Computed values

1. orthorhombic In2SbAs (P212121), (010) surface: r2SCAN+rVV10 surface energy 0.43 J/m²
2. cubic Sr2CoAlO6 (Fm-3m), (210) surface: DFT (r2SCAN) surface energy 0.96 J/m²
3. hexagonal ErMgAu (P-62m), (11-21) surface: DFT (r2SCAN) surface energy 1.12 J/m²
4. orthorhombic KMoReO7 (Cmc21), (130) surface: r2SCAN+U+rVV10 surface energy 0.47 J/m²
5. monoclinic Ag2HgSiSe2S2 (C2), (100) surface: DFT (r2SCAN) (remark: may be polar) surface energy 0.77 J/m²
6. orthorhombic K2PdTe2 (Immm), (010) surface: r2SCAN+rVV10 surface energy 0.47 J/m²
7. CuTaO3 (R-3c), (10-11) surface: r2SCAN+U+rVV10 surface energy 1.31 J/m²
8. orthorhombic LaZn2AlSi (Imm2), (112) surface: r2SCAN+rVV10 surface energy 1.14 J/m²